Simulation summary

monoclinic dysprosium palladium germanide Dy$_2$PdGe (0 1 2) (P2$_1$/m)
functional: r2SCAN
surface formation energy: 1.09 J m⁻²

cubic CoCs<sub>2</sub>F<sub>6</sub>(551) slab (Fm-3m), spin-paired calculation
functional: r2SCAN
surface formation energy: 0.18 J m⁻²

AgTaF6 (P42/mcm), (110) surface
functional: r2SCAN+rVV10
surface formation energy: 0.31 J m⁻²

hexagonal MoP(30-31) slab (P-6m2)
functional: r2SCAN
surface formation energy: 2.29 J m⁻²

CaPtO3 (Cmcm), (130) surface
functional: r2SCAN
surface formation energy: 1.44 J m⁻²

monoclinic Cu<sub>2</sub>GeS<sub>3</sub>(110) slab
functional: r2SCAN+rVV10
surface formation energy: 0.61 J m⁻²

orthorhombic AlTa<sub>3</sub>C(010) slab (Cmcm)
functional: r2SCAN
surface formation energy: 2.61 J m⁻²

rhombohedral Ni<sub>3</sub>Co<sub>3</sub>Fe(10-17) slab (R3m)
functional: r2SCAN
surface formation energy: 2.22 J m⁻²

orthorhombic Zr<sub>3</sub>MgO(130) slab (Cmcm)
functional: r2SCAN
surface formation energy: 1.61 J m⁻²

Ca3YNi8 (R3m), (10-11) surface
functional: r2SCAN
surface formation energy: 1.26 J m⁻²

monoclinic MoCa<sub>2</sub>O<sub>5</sub>(001) slab (C2)
functional: r2SCAN
surface formation energy: 0.63 J m⁻²

cubic AlMnRu<sub>2</sub>(110) slab (Fm-3m)
functional: r2SCAN
surface formation energy: 2.64 J m⁻²

hexagonal AsF<sub>5</sub>(11-20) slab (P6<sub>3</sub>/mmc)
functional: r2SCAN+rVV10
surface formation energy: 0.10 J m⁻²

trigonal NiAsO<sub>3</sub>(10-13) slab (P-31m)
functional: r2SCAN+U
surface formation energy: 0.93 J m⁻²

orthorhombic CsAsCl<sub>4</sub>(100) slab (Pbcm)
functional: r2SCAN
surface formation energy: 0.05 J m⁻²

rhombohedral CoFe<sub>6</sub>Ge(11-20) slab (R3m)
functional: r2SCAN
surface formation energy: 2.21 J m⁻²